Computed values

Formula	Space group	Theory	Result
Ca₃P₄Rh₄	Immm, no. 71	r2SCAN meta-GGA	average Bader volume of Ca 12.6 Å^3; average Bader volume of Rh 19.6 Å^3; average Bader volume of P 18.7 Å^3
Cr2Sb3	C2/m	r2SCAN meta-GGA	average Bader volume of Cr 13.4 Å^3; average Bader volume of Sb 29.7 Å^3
chalcopyrite cadmium silicon diarsenide	-	r2SCAN meta-GGA	average Bader volume of Cd 22.5 Å^3; average Bader volume of Si 13.7 Å^3; average Bader volume of As 29.8 Å^3
strontium copper tungstate	I4/mmm, no. 139	r²SCAN+U	average Bader volume of Sr 16.2 Å^3; average Bader volume of Cu 8.4 Å^3; average Bader volume of W 8.2 Å^3; average Bader volume of O 12.7 Å^3